According to r2SCAN meta-GGA, SrCaPd2P2 (space group Pmm2, orthorhombic) has a mean distance from Sr to its 10 nearest neighbours of 3.216 Å.